Relaxed structures from a DFT study of a proton bound to O at the head-to-tail 90° domain wall on (101) in tetragonal PbTiO3

They can include metastable forms and reference structures, such as a clean host or a free molecule. Learned potentials proposed many of the starting structures, and made any amorphous part.

The defect with the wall at one place (HO156Pb52Ti52, charge +1), relaxed in r2SCAN+rVV10:
261
Lattice="5.7218 7.7498 0 -5.7218 7.7498 0 3.587 -0.0001 37.0891" pbc="T T T"
O -4.188 5.808 0.415
O 1.534 5.809 0.414
O -4.187 9.682 0.414
O 1.534 9.683 0.413
O -1.316 1.933 0.47
O -1.316 5.807 0.469
O -1.315 9.683 0.471
O -1.315 13.559 0.471
O 0.132 3.87 1.838
O 0.131 7.745 1.838
O 5.853 7.745 1.839
O 0.131 11.62 1.838
Ti -0.053 1.933 2.106
Ti -0.054 5.808 2.105
Ti -0.054 9.683 2.106
Ti -0.053 13.557 2.106
Pb 2.712 3.87 2.238
Pb -3.01 7.745 2.238
Pb 2.712 7.745 2.238
Pb 2.712 11.621 2.238
O 1.482 1.933 3.278
O -1.38 5.808 3.29
O 1.481 5.808 3.278
O 4.342 5.808 3.29
O -1.38 9.683 3.29
O 1.482 9.683 3.278
O 4.342 9.683 3.29
O 1.482 13.558 3.279
O 2.8 3.87 4.695
O -2.922 7.745 4.695
O 2.8 7.745 4.695
O 2.8 11.62 4.695
Ti -3.168 5.808 4.967
Ti 2.554 5.808 4.967
Ti -3.168 9.683 4.967
Ti 2.554 9.683 4.967
Pb -0.423 3.87 5.079
Pb -0.423 7.745 5.079
Pb 5.299 7.745 5.079
Pb -0.423 11.62 5.079
O 1.243 1.933 6.144
O -1.61 5.808 6.137
O 1.243 5.808 6.143
O 4.112 5.808 6.137
O -1.61 9.683 6.137
O 1.243 9.683 6.143
O 4.112 9.683 6.137
O 1.243 13.558 6.144
O -0.302 3.87 7.56
O -0.302 7.745 7.56
O 5.42 7.745 7.56
O -0.302 11.62 7.56
Ti -0.557 1.933 7.822
Ti -0.557 5.808 7.822
Ti -0.557 9.682 7.822
Ti -0.557 13.557 7.822
Pb 2.184 3.87 7.936
Pb -3.538 7.745 7.936
Pb 2.184 7.745 7.936
Pb 2.184 11.62 7.936
O 1.011 1.933 8.994
O -1.865 5.808 9.003
O 1.012 5.808 8.994
O 3.856 5.808 9.003
O -1.865 9.682 9.003
O 1.011 9.683 8.994
O 3.856 9.683 9.003
O 1.012 13.557 8.994
O 2.319 3.87 10.418
O -3.403 7.745 10.418
O 2.319 7.745 10.418
O 2.319 11.62 10.418
Ti 2.075 1.933 10.675
Ti 2.075 5.807 10.675
Ti 2.075 9.682 10.675
Ti 2.075 13.557 10.675
Pb -0.913 3.87 10.78
Pb -0.913 7.745 10.78
Pb 4.808 7.745 10.78
Pb -0.913 11.62 10.78
O -2.082 5.808 11.846
O 3.64 5.808 11.845
O -2.082 9.682 11.845
O 3.639 9.683 11.846
O 0.762 1.932 11.864
O 0.762 5.807 11.863
O 0.762 9.683 11.863
O 0.762 13.557 11.863
O -0.757 3.87 13.255
O -0.756 7.745 13.255
O 4.965 7.745 13.255
O -0.757 11.62 13.254
Ti -0.939 5.807 13.523
Ti 4.782 5.807 13.522
Ti -0.94 9.682 13.523
Ti 4.781 9.682 13.523
Pb 1.799 3.869 13.598
Pb -3.923 7.744 13.597
Pb 1.799 7.746 13.598
Pb 1.798 11.619 13.597
O 0.573 1.932 14.667
O -2.296 5.808 14.725
O 0.574 5.807 14.665
O 3.424 5.808 14.722
O -2.298 9.682 14.723
O 0.573 9.684 14.667
O 3.425 9.682 14.725
O 0.573 13.557 14.665
O 1.966 3.869 16.088
O -3.757 7.744 16.09
O 1.965 7.745 16.089
O 1.968 11.62 16.089
Ti 2.158 1.93 16.33
Ti 2.157 5.807 16.327
Ti 2.159 9.683 16.331
Ti 2.161 13.556 16.329
Pb -0.603 7.745 16.45
Pb 5.12 7.745 16.445
Pb -0.602 11.617 16.444
Pb -0.602 3.869 16.451
O 0.613 1.935 17.517
O -2.251 5.808 17.539
O 0.611 5.805 17.512
O 3.472 5.807 17.531
O -2.249 9.682 17.534
O 0.614 9.682 17.516
O 3.473 9.681 17.538
O 0.613 13.556 17.512
O -0.716 3.869 18.937
O -0.711 7.745 18.93
O 5.01 7.745 18.929
O -0.715 11.618 18.93
Ti -0.458 5.807 19.181
Ti 5.272 5.806 19.173
Ti -0.458 9.683 19.18
Ti 5.261 9.678 19.18
Pb 2.522 3.865 19.26
Pb -3.199 7.733 19.287
Pb 2.52 7.751 19.269
Pb 2.521 11.623 19.291
O 0.84 1.94 20.379
O -2.02 5.813 20.377
O 0.85 5.804 20.362
O 3.702 5.811 20.354
O -2.024 9.672 20.367
O 0.843 9.678 20.375
O 3.699 9.683 20.373
O 0.844 13.558 20.37
O 2.379 3.868 21.768
O -3.353 7.747 21.806
O 2.375 7.742 21.786
O 2.382 11.618 21.796
Ti 2.634 1.94 22.015
Ti 2.667 5.804 21.994
Ti 2.633 9.673 22.031
Ti 2.652 13.552 22.049
Pb -0.11 3.833 22.091
Pb 5.618 7.722 22.148
Pb -0.113 7.77 22.12
Pb -0.098 11.623 22.159
O 1.054 1.954 23.215
O 1.074 5.787 23.169
O 3.939 5.806 23.214
O -1.8 9.665 23.229
O 1.059 9.686 23.212
O 3.923 9.695 23.243
O 1.067 13.553 23.218
O -1.785 5.812 23.252
O -0.242 7.728 24.627
O 5.499 7.745 24.635
O -0.237 11.613 24.646
O -0.297 3.888 24.665
Ti 0.092 5.774 24.769
Ti 5.751 5.794 24.909
Pb -2.875 7.839 24.912
Ti -0.008 9.645 24.894
Ti 5.708 9.687 24.88
Pb 3.007 3.876 25.015
Pb 2.989 7.709 25.02
Pb 2.911 11.516 24.969
O 1.352 5.794 26.005
O 1.308 1.923 26.055
O 4.185 5.814 26.083
O -1.476 5.928 26.147
O -1.573 9.659 26.059
O 1.319 9.689 26.064
O 4.149 9.671 26.063
O 1.348 13.554 26.074
H -1.147 6.791 26.449
O 2.866 3.864 27.488
O -2.882 7.73 27.492
O 2.863 7.749 27.511
O 2.883 11.637 27.455
Ti 3.102 1.905 27.756
Ti 3.117 5.791 27.765
Ti 3.126 9.696 27.753
Ti 3.007 13.533 27.85
Pb 0.366 3.892 27.882
Pb 6.057 7.771 27.89
Pb 0.304 11.587 27.9
Pb 0.457 7.8 27.976
O 1.538 1.935 28.921
O 1.539 5.805 28.925
O -1.301 9.681 28.928
O 1.552 9.699 28.93
O 4.43 9.694 28.93
O -1.364 5.801 28.98
O 4.412 5.79 28.951
O 1.503 13.539 28.954
O 0.252 3.873 30.36
O 5.967 7.743 30.356
O 0.27 7.752 30.36
O 0.241 11.616 30.368
Ti 0.496 5.799 30.645
Ti 6.22 9.683 30.632
Ti 6.193 5.81 30.668
Ti 0.496 9.699 30.667
Pb 3.455 3.863 30.77
Pb -2.244 7.741 30.77
Pb 3.47 7.751 30.775
Pb 3.479 11.622 30.78
O 1.816 1.933 31.799
O -1.054 5.815 31.813
O 1.817 5.8 31.805
O 4.651 5.809 31.811
O -1.055 9.676 31.81
O 1.82 9.691 31.821
O 4.663 9.682 31.801
O 1.808 13.56 31.813
O 3.368 3.868 33.23
O -2.356 7.746 33.236
O 3.365 7.745 33.23
O 3.374 11.623 33.236
Ti 3.604 1.932 33.518
Ti 3.598 5.806 33.52
Ti 3.604 9.683 33.512
Ti 3.606 13.56 33.519
Pb 0.86 3.866 33.632
Pb 0.863 7.745 33.635
Pb 6.587 7.748 33.632
Pb 0.867 11.624 33.64
O 2.05 1.934 34.67
O -0.793 5.811 34.69
O 2.048 5.806 34.67
O 4.925 5.807 34.686
O -0.794 9.682 34.687
O 2.053 9.684 34.672
O 4.929 9.681 34.682
O 2.051 13.558 34.673
O 0.734 3.87 36.082
O 0.737 7.745 36.083
O 6.457 7.746 36.083
O 0.736 11.621 36.085
Ti 0.904 5.807 36.375
Ti 6.628 5.809 36.375
Ti 0.907 9.682 36.375
Ti 6.627 9.683 36.375
Pb 3.878 3.871 36.468
Pb -1.845 7.746 36.467
Pb 3.877 7.746 36.466
Pb 3.877 11.619 36.466

The defect with the wall at one place (HO156Pb52Ti52, charge +1), relaxed in r2SCAN+rVV10:
261
Lattice="5.7218 7.7498 0 -5.7218 7.7498 0 2.1353 -0.0001 37.0891" pbc="T T T"
O 1.09 1.935 0.401
O 1.09 5.811 0.401
O 1.09 9.687 0.401
O 1.091 13.561 0.403
O -1.76 5.811 0.457
O 3.96 5.811 0.46
O -1.761 9.686 0.458
O 3.961 9.686 0.458
O -0.301 3.873 1.824
O -0.301 7.749 1.824
O 5.419 7.748 1.825
O -0.303 11.624 1.825
Ti -0.496 1.935 2.067
Ti -0.493 5.811 2.065
Ti -0.497 9.686 2.067
Ti -0.497 13.561 2.07
Pb 2.263 3.873 2.185
Pb -3.46 7.743 2.181
Pb 2.263 7.748 2.186
Pb 2.262 11.628 2.182
O 1.053 1.935 3.25
O -1.807 5.811 3.269
O 1.054 5.811 3.251
O 3.914 5.811 3.277
O -1.81 9.685 3.272
O 1.053 9.687 3.25
O 3.912 9.687 3.272
O 1.051 13.561 3.254
O 2.383 3.872 4.67
O -3.339 7.745 4.666
O 2.383 7.749 4.67
O 2.383 11.626 4.666
Ti -3.596 5.811 4.923
Ti 2.132 5.811 4.918
Ti -3.588 9.679 4.909
Ti 2.133 9.692 4.909
Pb -0.852 3.875 5.011
Pb -0.852 7.746 5.011
Pb 4.871 7.746 5.024
Pb -0.851 11.625 5.024
O 0.833 1.932 6.107
O -2.024 5.811 6.102
O 0.828 5.811 6.105
O 3.697 5.811 6.117
O -2.025 9.688 6.103
O 0.833 9.689 6.107
O 3.697 9.683 6.103
O 0.822 13.561 6.116
O -0.689 3.871 7.514
O 5.007 7.739 7.531
O -0.689 7.75 7.514
O -0.715 11.633 7.532
Ti -0.963 1.935 7.766
Pb 1.773 3.809 7.811
Ti -0.952 5.811 7.758
Pb 1.773 7.813 7.811
Ti -0.963 9.686 7.766
Ti -0.966 13.561 7.779
Pb -3.937 7.732 7.888
Pb 1.784 11.639 7.888
O 0.62 1.93 8.939
O 0.628 5.811 8.943
O 0.62 9.691 8.939
O -2.247 5.811 8.957
O 3.431 5.811 8.994
O -2.256 9.666 8.962
O 3.466 9.705 8.962
O 0.603 13.561 8.951
O 1.972 3.867 10.322
O 1.971 7.755 10.323
Ti 1.892 5.811 10.398
O -3.79 7.747 10.371
O 1.931 11.624 10.371
Ti 1.696 1.942 10.607
Ti 1.696 9.68 10.607
Ti 1.683 13.561 10.636
Pb -1.292 3.877 10.749
Pb -1.293 7.745 10.749
Pb 4.482 7.799 10.768
Pb -1.24 11.573 10.768
O 0.402 5.81 11.699
O 0.389 1.947 11.802
O -2.477 5.811 11.814
O 3.227 5.811 11.79
O -2.464 9.691 11.796
O 0.389 9.675 11.802
O 3.257 9.681 11.796
O 0.374 13.561 11.817
H 0.845 5.807 12.558
O -1.194 3.877 13.231
O -1.194 7.745 13.231
O 4.539 7.753 13.223
O -1.183 11.619 13.223
Ti -1.47 5.811 13.53
Ti 4.268 5.811 13.488
Ti -1.434 9.662 13.491
Ti 4.287 9.71 13.492
Pb -4.433 7.72 13.627
Pb 1.289 11.652 13.627
Pb 1.377 3.704 13.685
Pb 1.376 7.915 13.684
O 0.152 5.811 14.591
O 0.126 1.931 14.668
O -2.763 5.811 14.712
O 2.974 5.811 14.673
O -2.76 9.692 14.658
O 0.126 9.691 14.667
O 2.961 9.679 14.658
O 0.119 13.561 14.666
O 1.411 3.86 16.081
O -4.323 7.748 16.107
O 1.411 7.762 16.08
O 1.399 11.624 16.106
Ti 1.164 5.811 16.317
Ti 1.159 1.916 16.404
Ti 1.159 9.706 16.403
Ti 1.154 13.561 16.379
Pb -1.81 3.88 16.513
Pb -1.81 7.742 16.513
Pb 3.907 7.738 16.507
Pb -1.814 11.633 16.507
O -3.01 5.811 17.544
O -0.159 5.811 17.479
O 2.712 5.811 17.52
O -3.011 9.684 17.543
O 2.711 9.687 17.543
O -0.17 13.561 17.541
O -0.168 1.936 17.554
O -0.168 9.686 17.553
O -1.712 3.877 18.961
O -1.712 7.745 18.961
O 4.004 7.749 18.963
O -1.718 11.623 18.963
Ti -1.96 5.811 19.249
Ti 3.767 5.811 19.237
Ti -1.947 9.686 19.249
Ti 3.774 9.686 19.249
Pb 0.793 3.881 19.359
Pb 0.793 7.742 19.359
Pb 6.509 7.745 19.371
Pb 0.787 11.626 19.37
O 2.449 1.934 20.417
O -0.393 5.811 20.388
O 2.444 5.811 20.407
O 5.32 5.811 20.401
O -0.397 9.685 20.402
O 2.449 9.688 20.416
O 5.325 9.686 20.403
O 2.444 13.561 20.422
O 0.92 3.875 21.808
O 0.92 7.748 21.808
O 6.639 7.749 21.815
O 0.918 11.623 21.815
Ti 0.75 1.938 22.103
Ti 0.75 5.811 22.101
Ti 0.75 9.684 22.103
Ti 0.749 13.561 22.106
Pb 3.501 3.875 22.196
Pb 3.502 7.748 22.196
Pb -2.22 7.752 22.199
Pb 3.501 11.621 22.199
O 2.257 1.938 23.232
O 2.255 5.811 23.229
O 2.257 9.684 23.232
O 2.254 13.561 23.235
O -0.617 5.811 23.284
O 5.105 5.811 23.29
O -0.615 9.684 23.288
O 5.106 9.688 23.289
O 3.661 3.874 24.656
O -2.062 7.749 24.656
O 3.66 7.748 24.656
O 3.66 11.624 24.656
Ti -1.879 5.811 24.924
Ti 3.845 5.811 24.926
Ti -1.878 9.687 24.925
Ti 3.844 9.685 24.925
Pb 1.077 3.874 25.058
Pb 1.077 7.749 25.058
Pb 6.8 7.749 25.058
Pb 1.078 11.624 25.058
O 2.309 1.937 26.097
O -0.55 5.811 26.106
O 2.309 5.811 26.097
O 5.171 5.811 26.11
O -0.551 9.686 26.109
O 2.309 9.686 26.097
O 5.171 9.686 26.109
O 2.31 13.561 26.098
O 0.991 3.874 27.513
O 0.991 7.749 27.513
O 6.713 7.749 27.514
O 0.991 11.624 27.514
Ti 1.236 1.937 27.787
Ti 1.236 5.811 27.786
Ti 1.236 9.686 27.787
Ti 1.236 13.561 27.787
Pb 4.212 3.874 27.9
Pb -1.51 7.749 27.9
Pb 4.212 7.749 27.9
Pb 4.212 11.624 27.899
O 2.547 1.937 28.963
O -0.322 5.811 28.956
O 2.547 5.811 28.963
O 5.4 5.811 28.957
O -0.322 9.686 28.956
O 2.547 9.686 28.963
O 5.4 9.686 28.956
O 2.547 13.561 28.963
O 4.093 3.874 30.38
O -1.629 7.749 30.38
O 4.093 7.749 30.38
O 4.093 11.624 30.38
Ti -1.374 5.811 30.643
Ti 4.348 5.811 30.643
Ti -1.374 9.686 30.643
Ti 4.348 9.686 30.643
Pb 1.606 3.874 30.759
Pb 1.606 7.749 30.758
Pb 7.328 7.749 30.759
Pb 1.606 11.624 30.758
O 2.78 1.936 31.815
O -0.066 5.811 31.823
O 2.78 5.811 31.814
O 5.656 5.811 31.824
O -0.066 9.686 31.824
O 2.78 9.686 31.814
O 5.656 9.686 31.824
O 2.78 13.561 31.815
O 1.475 3.874 33.24
O 1.475 7.749 33.24
O 7.197 7.748 33.24
O 1.475 11.624 33.24
Ti 1.719 1.936 33.498
Ti 1.719 5.811 33.498
Ti 1.718 9.686 33.498
Ti 1.719 13.561 33.499
Pb 4.706 3.874 33.604
Pb -1.016 7.749 33.603
Pb 4.706 7.748 33.604
Pb 4.706 11.623 33.603
O 3.032 1.936 34.686
O 0.155 5.811 34.667
O 3.032 5.811 34.686
O 5.877 5.811 34.669
O 0.155 9.686 34.668
O 3.032 9.686 34.685
O 5.877 9.686 34.668
O 3.032 13.561 34.686
O 4.555 3.873 36.079
O -1.166 7.748 36.078
O 4.555 7.748 36.079
O 4.555 11.623 36.078
Ti -0.985 5.811 36.347
Ti 4.736 5.811 36.349
Ti -0.986 9.686 36.348
Ti 4.736 9.686 36.348
Pb 1.995 3.872 36.423
Pb 1.995 7.749 36.423
Pb 7.716 7.748 36.423
Pb 1.995 11.624 36.423

The defect with the wall at one place (HO156Pb52Ti52, charge +1), relaxed in r2SCAN+rVV10:
261
Lattice="5.7218 7.7498 0 -5.7218 7.7498 0 3.587 -0.0001 37.0891" pbc="T T T"
O -4.211 5.807 0.419
O 1.511 5.807 0.419
O -4.21 9.682 0.419
O 1.511 9.682 0.419
O -1.341 1.932 0.477
O -1.341 5.807 0.477
O -1.341 9.682 0.477
O -1.341 13.556 0.477
O 0.111 3.869 1.843
O 0.11 7.744 1.843
O 5.833 7.744 1.843
O 0.111 11.619 1.843
Ti -0.078 1.931 2.095
Ti -0.078 5.806 2.096
Ti -0.078 9.681 2.095
Ti -0.077 13.556 2.095
Pb 2.686 3.869 2.22
Pb -3.035 7.744 2.22
Pb 2.686 7.743 2.221
Pb 2.687 11.618 2.22
O 1.462 1.932 3.276
O -1.4 5.806 3.291
O 1.461 5.806 3.278
O 4.323 5.806 3.291
O -1.399 9.682 3.291
O 1.462 9.681 3.276
O 4.323 9.681 3.291
O 1.462 13.556 3.276
O 2.782 3.869 4.693
O -2.939 7.744 4.693
O 2.783 7.743 4.693
O 2.783 11.618 4.692
Ti -3.19 5.806 4.95
Ti 2.53 5.806 4.953
Ti -3.192 9.681 4.952
Ti 2.53 9.68 4.952
Pb -0.448 3.867 5.054
Pb -0.448 7.744 5.053
Pb 5.274 7.742 5.053
Pb -0.448 11.619 5.053
O 1.225 1.931 6.139
O -1.626 5.806 6.127
O 1.226 5.806 6.142
O 4.095 5.805 6.129
O -1.627 9.681 6.129
O 1.225 9.681 6.138
O 4.094 9.681 6.129
O 1.227 13.555 6.137
O -0.319 3.867 7.555
O -0.319 7.744 7.554
O 5.403 7.743 7.553
O -0.317 11.618 7.553
Ti -0.58 1.928 7.801
Ti -0.577 5.806 7.799
Ti -0.579 9.682 7.8
Ti -0.578 13.555 7.803
Pb 2.159 3.87 7.913
Pb -3.562 7.744 7.906
Pb 2.16 7.738 7.91
Pb 2.159 11.619 7.904
O 0.992 1.93 8.985
O -1.886 5.806 8.986
O 0.991 5.806 8.988
O 3.837 5.805 8.992
O -1.884 9.683 8.991
O 0.993 9.679 8.983
O 3.836 9.678 8.991
O 0.995 13.556 8.98
O 2.294 3.869 10.409
O -3.416 7.745 10.404
O 2.3 7.74 10.409
O 2.306 11.617 10.403
Ti 2.062 9.678 10.645
Ti 2.071 13.557 10.648
Ti 2.058 1.931 10.653
Pb -0.925 3.866 10.723
Ti 2.059 5.804 10.664
Pb 4.794 7.734 10.748
Pb -0.928 7.751 10.733
Pb -0.93 11.621 10.747
O -2.083 5.803 11.805
O 3.621 5.801 11.825
O -2.097 9.683 11.83
O 3.628 9.682 11.824
O 0.754 13.553 11.847
O 0.746 1.918 11.853
O 0.735 5.81 11.861
O 0.755 9.689 11.852
O -0.745 3.867 13.218
O -0.758 7.744 13.227
O 4.951 7.742 13.236
O -0.755 11.615 13.23
Ti -0.85 5.803 13.443
Ti 4.823 5.805 13.499
Ti -0.919 9.666 13.488
Ti 4.807 9.703 13.47
Pb 1.804 11.604 13.522
Pb 1.885 3.849 13.597
Pb 1.866 7.749 13.58
Pb -3.91 7.753 13.558
O 0.577 1.908 14.65
O 0.584 5.811 14.641
O 0.591 13.557 14.635
O -2.27 5.785 14.652
O 3.436 5.8 14.693
O -2.285 9.699 14.693
O 0.585 9.688 14.655
O 3.441 9.682 14.691
O 1.982 3.865 16.06
O -3.703 7.725 16.067
O 2.016 7.746 16.051
O 1.944 11.637 16.086
Ti 2.304 13.527 16.176
Ti 2.148 1.879 16.323
Ti 2.182 5.792 16.322
Pb 4.882 7.885 16.329
Ti 2.122 9.708 16.301
Pb -0.549 3.875 16.443
Pb -0.582 7.719 16.45
Pb -0.69 11.552 16.411
O 0.616 1.912 17.487
O -2.178 5.789 17.451
O 0.647 5.816 17.505
O 3.515 5.801 17.499
O -2.227 9.706 17.498
O 0.616 9.671 17.488
O 3.482 9.664 17.474
O 0.715 13.66 17.558
H 6.664 6.836 17.739
O -0.689 3.862 18.905
O 5.008 7.731 18.896
O -0.697 7.752 18.922
O -0.668 11.642 18.87
Ti -0.454 5.793 19.185
Ti -0.45 9.697 19.181
Ti 5.259 9.657 19.183
Pb 2.466 3.844 19.319
Ti 5.18 5.794 19.262
Pb 2.486 7.769 19.315
Pb 2.521 11.645 19.299
Pb -3.125 7.786 19.385
O -2.024 5.805 20.348
O 3.697 9.682 20.343
O 0.854 1.928 20.354
O 0.844 5.795 20.369
O 3.672 5.794 20.374
O -2.01 9.703 20.355
O 0.858 9.693 20.352
O 0.801 13.557 20.404
O 2.386 3.868 21.787
O 2.389 7.744 21.775
O -3.305 7.752 21.781
O 2.397 11.623 21.777
Ti 2.638 1.948 22.084
Ti 2.617 5.81 22.083
Ti 2.64 9.684 22.053
Ti 2.637 13.551 22.066
Pb -0.125 3.866 22.195
Pb 5.616 7.742 22.197
Pb -0.112 7.75 22.199
Pb -0.104 11.623 22.202
O 1.086 1.928 23.232
O -1.767 5.801 23.228
O 1.072 5.81 23.231
O 3.946 5.811 23.235
O -1.765 9.692 23.244
O 1.083 9.683 23.223
O 3.953 9.684 23.223
O 1.089 13.564 23.235
O -0.22 3.869 24.651
O -0.223 7.745 24.651
O 5.5 7.747 24.657
O -0.214 11.624 24.657
Ti 0.02 5.806 24.938
Ti 5.75 5.811 24.939
Ti 0.026 9.684 24.932
Ti 5.748 9.683 24.938
Pb 3.002 3.874 25.069
Pb -2.723 7.746 25.065
Pb 3 7.747 25.062
Pb 2.996 11.617 25.062
O 1.34 1.933 26.106
O -1.536 5.807 26.096
O 1.337 5.808 26.104
O 4.189 5.809 26.099
O -1.531 9.684 26.099
O 1.34 9.682 26.1
O 4.188 9.684 26.096
O 1.34 13.561 26.109
O 2.886 3.871 27.524
O -2.835 7.746 27.522
O 2.885 7.746 27.522
O 2.884 11.62 27.521
Ti 3.133 1.933 27.799
Ti 3.132 5.809 27.8
Ti 3.131 9.683 27.799
Ti 3.13 13.557 27.799
Pb 0.385 3.871 27.926
Pb 0.385 7.745 27.924
Pb 6.107 7.746 27.926
Pb 0.384 11.619 27.924
O 1.571 1.933 28.964
O -1.278 5.807 28.97
O 1.57 5.809 28.964
O 4.444 5.809 28.972
O -1.277 9.683 28.972
O 1.57 9.683 28.963
O 4.444 9.683 28.97
O 1.571 13.558 28.965
O 0.264 3.87 30.388
O 0.264 7.745 30.387
O 5.986 7.745 30.389
O 0.264 11.62 30.388
Ti 0.511 5.808 30.66
Ti 6.233 5.807 30.661
Ti 0.511 9.682 30.66
Ti 6.234 9.682 30.66
Pb 3.489 3.87 30.781
Pb -2.232 7.744 30.78
Pb 3.489 7.745 30.781
Pb 3.489 11.62 30.781
O 1.824 1.933 31.835
O -1.053 5.807 31.826
O 1.824 5.808 31.834
O 4.669 5.807 31.827
O -1.053 9.682 31.827
O 1.824 9.682 31.834
O 4.669 9.683 31.827
O 1.824 13.557 31.835
O -2.363 7.745 33.25
O 3.359 11.62 33.25
O 3.359 3.87 33.25
O 3.359 7.745 33.25
Ti 3.597 1.932 33.518
Ti 3.597 5.807 33.518
Ti 3.597 9.682 33.518
Ti 3.597 13.557 33.518
Pb 0.861 3.869 33.63
Pb 0.861 7.744 33.63
Pb 6.582 7.744 33.63
Pb 0.861 11.619 33.63
O 2.036 1.932 34.683
O -0.809 5.807 34.7
O 2.036 5.807 34.683
O 4.912 5.807 34.701
O -0.809 9.682 34.7
O 2.036 9.682 34.682
O 4.912 9.682 34.7
O 2.036 13.557 34.683
O 0.71 3.869 36.093
O 0.71 7.744 36.093
O 6.432 7.744 36.093
O 0.71 11.619 36.093
Ti 0.887 5.807 36.371
Ti 6.609 5.806 36.371
Ti 0.887 9.682 36.371
Ti 6.609 9.681 36.371
Pb 3.866 3.869 36.454
Pb -1.855 7.744 36.453
Pb 3.866 7.744 36.454
Pb 3.866 11.619 36.453
